Q: What does rev-vdW-DF2 give for the reaction Hf(N(CH3)2)CpN* → Hf(N(CH3)2)(Cp)* + N* on Hf/N-terminated HfN(100)?
A: The Hf-N distance in the transition state (breaking bond) is 2.91 Å, the magnitude of the transition state's imaginary frequency (rigid slab) is 65 cm-1, the net Bader charge on the adsorbate in the transition state is -1.24 e and the zero-point correction to the forward barrier is -0.05 eV.